DFT results

At the r2SCAN on HSE06 geometries level, Al replacing B adjacent to a N antisite on the B site in h-boron nitride (P63/mmc, hexagonal) (at the measured lattice, charge -1, spin 1/2, about C1 symmetry, nucleus: B with 3 N at 1.48 to 1.50 Å, with the most spin) (remark: this charge is never the stable one; a lower, rearranged state exists) shows a CQ(¹¹B) of 1.48 MHz and a Voronoi atomic spin population ρ of 0.320 electrons.